DFT results

Compound & System & Method & Remark & Result \\
\hline
AlHF/Ru(0001) & - & rev-vdW-DF2 & - & sum of net atomic Bader charges over the adsorbate 0.74 e; adsorption-induced work function change at a coverage of one adsorbate per 1.02 nm² 0.44 eV; wavenumber of the stiffest harmonic adsorbate mode 1728 cm^-1 \\
NH$_{3}$ adsorbed on Mo(110) in the presence of 1.7 preadsorbed ethylbenzene molecules per nm² & 1.75 nm² cell, PhEt: ethylbenzene & rev-vdW-DF2 & the search may have missed a lower arrangement of the layer & sum of net atomic Bader charges over the adsorbate 0.02 e; change in work function due to adsorption -0.23 eV; wavenumber of the stiffest harmonic adsorbate mode 3420 cm^-1 \\